Simulation summary

PdMn₃Si (space group P2₁2₁2₁), element: N; the filling of voids (a learned potential's choice of filling); N atoms taken up per formula unit: 1